First-principles data

Q: What does DD-PBE0 on HSE06 geometries give for interstitial Au in 4H-SiC in P63mc (4H polytype, charge 0, spin 1/2, about C1 symmetry, nucleus: C with 4 Si at 1.79 to 1.90 Å, 1.79 Å from the atom with the most spin) (remark: this charge is never the stable one)?
A: The isotropic ¹³C hyperfine coupling constant is 28.1 MHz, the anisotropic ¹³C HFC A_aniso (A∥ = A_iso + 2A_aniso) is 4.83 MHz and the spin density integrated over the atom's Voronoi cell is 0.048 electrons.

Q: What does r2SCAN on HSE06 geometries give for a substitutional As dopant complexed with a substitutional Mg dopant in cubic diamond (carbon) (charge 0, spin 1/2, about C3v symmetry, nucleus: C with 3 C at 1.48 to 1.57 Å and 1 Mg at 1.82 Å, 2.48 Å from the atom with the most spin, mean of 3 alike) (remark: in a test radical the isotropic part was over 25% off the all-electron value)?
A: The isotropic ¹³C hyperfine coupling constant is 52.8 MHz and the anisotropic ¹³C HFC A_aniso (A∥ = A_iso + 2A_aniso) is 17.9 MHz.